Crystal; System; Functional; Remark; Result
OH-terminated α-cristobalite SiO2(101) bearing 4.9 single Si–OH groups per square nanometer; "C atom (bonded to H, 2 C and Sc; C-C 1.42 to 1.43 Å, C-Sc 2.43 Å) of intact adsorbed ScCp3, coverage 0.61 per nm²"; PBEsol ΔSCF on r2SCAN+rVV10 geometries; "not checked against measurements; partly dissociated, with a bond stretched by over 18%"; core-level C 1s binding-energy shift (relative to C bonded to H, 2 C and Sc in gaseous ScCp3) -1.13 eV
SiO2 on the polar faces of 4H-SiC; "C atom (bonded to 1 N at 1.54 Å and 3 Si at 1.90 to 1.94 Å; bonded to the added N; 3.7 Å into the 4H-SiC from the interface at the Si face (0001) of 4H-SiC) at a C vacancy with 3 N in place of 3 Si beside it (charge -3; 3.8 Å into the 4H-SiC from the interface at the Si face (0001) of 4H-SiC) in a stack"; PBEsol ΔSCF on HSE06 geometries; "atoms' shifts narrowly missed their lab check; one small model of the interface; includes a wider rearrangement of the stack; atoms move off their sites"; "C 1s core-level shift relative to the mean binding energy inside defect-free 4H-SiC 0.30 eV; C 1s core-level shift in the initial-state approximation, relative to the average for atoms inside the 4H-SiC in the absence of the defect 0.32 eV; screening term in ΔE_B(C 1s), with the mean line inside the defect-free 4H-SiC taken as zero -0.02 eV"
bare (100) face of TiN; C atom (bonded to 2 H, C and I) of intact adsorbed EtI, coverage 0.86 per nm²; PBEsol ΔSCF on r2SCAN+rVV10 geometries; not checked against measurements; core-level C 1s binding-energy shift (relative to C bonded to 2 H, C and I in gaseous EtI, after adding the adsorbate-free surface's work function) -3.56 eV
bare RuAl(110); C atom (bonded to 3 H and Al) of intact adsorbed AlMeCl2, coverage 1.00 per nm²; r2SCAN ΔSCF on r2SCAN+rVV10 geometries; "not checked against measurements; at best metastable, as a reacted form is lower"; "core-level C 1s binding-energy shift (relative to C bonded to 3 H and Al in gaseous AlMeCl2, after adding the adsorbate-free surface's work function) -2.67 eV; initial-state part of the C 1s shift (relative to C bonded to 3 H and Al in gaseous AlMeCl2, after adding the adsorbate-free surface's work function) -0.58 eV; final-state (screening) part of the C 1s shift (relative to C bonded to 3 H and Al in gaseous AlMeCl2, after adding the adsorbate-free surface's work function) -2.09 eV"
bare C54-TiSi2(001); "C atom (bonded to 3 H and N; one of 3 alike) of intact adsorbed NMe3, coverage 0.64 per nm²"; PBEsol ΔSCF on r2SCAN+rVV10 geometries; "not checked against measurements; the thin slab distorts; the surface is metastable, as it has a lower form"; core-level C 1s binding-energy shift (relative to C bonded to 3 H and N in gaseous NMe3, after adding the adsorbate-free surface's work function) -1.23 eV
clean Al(111); "C atom (bonded to 3 H and N; one of 8 alike) of intact adsorbed Hf(NMe2)4, coverage 0.91 per nm²"; PBEsol ΔSCF on r2SCAN+rVV10 geometries; "not checked against measurements; the hole is probably overscreened in this small cell"; BE(C 1s) + Φ(adsorbate-free surface) − BE(C 1s, C bonded to 3 H and N in Hf(NMe2)4 gas) -1.11 eV
clean Cu(111); "C atom (bonded to H, 2 C and Ru; one of 4 alike) of intact adsorbed tricarbonyl(1,3-cyclohexadiene)ruthenium, coverage 1.14 per nm²"; PBEsol ΔSCF on r2SCAN+rVV10 geometries; "not checked against measurements; at best metastable, as a reacted form is lower; a charge-transfer final state, so the main line may lie higher"; core-level C 1s binding-energy shift (relative to C bonded to H, 2 C and Ru in gaseous Ru(chd)(CO)3, 1.43, 1.51 and 2.22 Å from its heavy neighbours, after adding the adsorbate-free surface's work function) -0.53 eV
(111)-oriented CoSi2 with a bare surface ending in the atomic planes Si, Co, Si; "C atom (in C8H24N4Ta; bonded to 3 H and N; one of 8 alike) of reacted Ta(NMe2)5 (split into C8H24N4Ta (on Co and Si) and C2H6N (on Si)), coverage 0.91 per nm²"; r2SCAN ΔSCF on r2SCAN+rVV10 geometries; "not checked against measurements; other products may be lower"; "C 1s BE shift (adsorbate-free surface WF added, ref. C bonded to 3 H and N in PDMAT gas) -0.27 eV; initial-state part of the C 1s shift (relative to C bonded to 3 H and N in gaseous Ta(NMe2)5, after adding the adsorbate-free surface's work function) 1.70 eV; final-state (screening) part of the C 1s shift (relative to C bonded to 3 H and N in gaseous Ta(NMe2)5, after adding the adsorbate-free surface's work function) -1.97 eV"
Ir(111) surface with a 1/4 ML (2×2) oxygen overlayer in fcc hollow sites; "C atom (bonded to 3 H and Si; one of 3 alike) of intact adsorbed SiMe3(NMe2), coverage 0.98 per nm²"; r2SCAN ΔSCF on r2SCAN+rVV10 geometries; "not checked against measurements; at best metastable, as a reacted form is lower"; "shift in carbon 1s binding energy, after adding the work function of the surface without adsorbate, from that of C bonded to 3 H and one Si in N,N-dimethyltrimethylsilylamine vapour -0.19 eV; C 1s BE shift (initial-state only, adsorbate-free surface WF added, vs. C bound to 3 H and Si in TMSDMA gas) 1.37 eV; core-hole screening contribution to the C 1s BE shift with respect to C bonded to 3 H and one Si in the free Me3SiNMe2 molecule, with the pre-adsorption work function added -1.56 eV"
bare α-Al2O3(0001); "C atom (in C5HF6O2; bonded to H and 2 C) of reacted hexafluoroacetylacetone (enol) (split into C5HF6O2 (on Al) and H (on O)), coverage 0.73 per nm²"; r2SCAN ΔSCF on r2SCAN+rVV10 geometries; "not checked against measurements; other products may be lower; less sure, as electrons probably drifted into a level that the hole pulls down"; "ΔBE(C 1s) vs. C bonded to H and 2 C in Hhfac(g) -0.91 eV; final-state (screening) part of the C 1s shift (relative to C bonded to H and 2 C in gaseous Hhfac) -1.04 eV"
bare Mo(110); C atom (bonded to H and 2 C) of intact adsorbed HfCp2Me2, coverage 0.89 per nm²; r2SCAN ΔSCF on r2SCAN+rVV10 geometries; "not checked against measurements; partly dissociated, with a bond stretched by over 18%; at best metastable, as a reacted form is lower"; "core-level C 1s binding-energy shift (relative to C bonded to H, 2 C and Hf in gaseous HfCp2Me2, after adding the adsorbate-free surface's work function) -1.30 eV; initial-state part of the C 1s shift (relative to C bonded to H, 2 C and Hf in gaseous HfCp2Me2, after adding the adsorbate-free surface's work function) 1.41 eV; final-state (screening) part of the C 1s shift (relative to C bonded to H, 2 C and Hf in gaseous HfCp2Me2, after adding the adsorbate-free surface's work function) -2.71 eV"
Si(100)-(2×1), with one OH and one H on each dimer, and every OH on the same side of the row; "C atom (in C6H10; bonded to 2 H and 2 C; one of 2 alike) of reacted 3-hexyne (inserted into a surface Si-Si bond), coverage 0.85 per nm²"; r2SCAN ΔSCF on r2SCAN+rVV10 geometries; "not checked against measurements; other products may be lower"; "core-level C 1s binding-energy shift (relative to C bonded to 2 H and 2 C in gaseous hexyne) -1.96 eV; initial-state part of the C 1s shift (relative to C bonded to 2 H and 2 C in gaseous hexyne) -0.14 eV; final-state (screening) part of the C 1s shift (relative to C bonded to 2 H and 2 C in gaseous hexyne) -1.82 eV"
hydroxylated monoclinic HfO2(-111), with 2.3 terminal OH and 2.3 bridging OH per nm²; "C atom (in C2H5S; bonded to 3 H and C) of the adsorbed product of the step OH* + EtSH → SEt* + H2O, coverage 0.76 per nm²"; r2SCAN ΔSCF on r2SCAN+rVV10 geometries; "not checked against measurements; the product may have lower forms"; "C 1s binding energy shift relative to C bonded to 3 H and C in gas-phase ethanethiol -1.24 eV; initial-state part of the C 1s shift (relative to C bonded to 3 H and C in gaseous EtSH) 0.11 eV; final-state (screening) part of the C 1s shift (relative to C bonded to 3 H and C in gaseous EtSH) -1.35 eV"
(0001)-oriented wurtzite-phase ZnO, surface-hydroxylated to 5.6 bridging OH groups/nm²; "C atom (in CH3; bonded to 3 H, and to Zn of the surface) of reacted InMe3 (split into C2H6In (on O) and CH3 (on Zn)), coverage 0.92 per nm²"; PBEsol ΔSCF on r2SCAN+rVV10 geometries; "not checked against measurements; the slab has an unscreened polarization field; other products may be lower"; C 1s core-level shift relative to C bonded to 3 H and In in gas-phase InMe3 -3.17 eV
hydroxylated m-ZrO2(-111) slab with 4.5 bridge-bonded OH per nm² of surface; "C atom (bonded to 3 H and Si; one of 2 alike) of intact adsorbed SiMe2(NMe2)2, coverage 0.75 per nm²"; PBEsol ΔSCF on r2SCAN+rVV10 geometries; "not checked against measurements; a bond of the surface opens"; C 1s binding energy shift relative to C bonded to 3 H and one Si in gas-phase SiMe2(NMe2)2 -0.04 eV
clean Rh(111); "C atom (bonded to 3 F and C; C-F 1.34 to 1.35 Å, C-C 1.52 Å) of intact adsorbed hexafluoroacetylacetone (enol), coverage 1.01 per nm²"; r2SCAN ΔSCF on r2SCAN+rVV10 geometries; not checked against measurements; "core-level C 1s binding-energy shift (relative to C bonded to 3 F and C in gaseous Hhfac, 1.32, 1.34, 1.35 and 1.54 Å from its heavy neighbours, after adding the adsorbate-free surface's work function) -2.53 eV; initial-state part of the C 1s shift (relative to C bonded to 3 F and C in gaseous Hhfac, 1.32, 1.34, 1.35 and 1.54 Å from its heavy neighbours, after adding the adsorbate-free surface's work function) -0.29 eV; final-state (screening) part of the C 1s shift (relative to C bonded to 3 F and C in gaseous Hhfac, 1.32, 1.34, 1.35 and 1.54 Å from its heavy neighbours, after adding the adsorbate-free surface's work function) -2.24 eV"
beta-trisilicon tetranitride; Si-site C next to N-site C, charge +1, on the N site with 3 Si at 1.73 Å, atom: C with 1 C at 1.68 Å, 1 N at 1.82 Å and 2 Si at 1.93 Å, part of the defect; r2SCAN ΔSCF; such values missed their lab check; "C 1s BE shift referenced to the carbon-on-silicon defect with charge 0 -3.72 eV; initial-state contribution to the C 1s core-level shift relative to substitutional C on the Si site in charge state 0 -3.16 eV; final-state screening term in ΔE_B(C 1s) relative to C_Si(q = 0) -0.56 eV"
bare Ru(0001); "C atom (bonded to 3 H and Pt, and to Ru of the surface; one of 2 alike) of intact adsorbed Pt(MeCp)Me3, coverage 0.99 per nm²"; r2SCAN ΔSCF on r2SCAN+rVV10 geometries; "not checked against measurements; partly dissociated, with a bond stretched by over 18%; at best metastable, as a reacted form is lower"; "C 1s core-level shift (CLS) referenced to C bonded to 3 H and Pt in a free MeCpPtMe3 molecule, with the adsorbate-free substrate's work function added -0.50 eV; initial-state part of the C 1s shift (relative to C bonded to 3 H and Pt in gaseous Pt(MeCp)Me3, after adding the adsorbate-free surface's work function) 2.19 eV; final-state (screening) part of the C 1s shift (relative to C bonded to 3 H and Pt in gaseous Pt(MeCp)Me3, after adding the adsorbate-free surface's work function) -2.69 eV"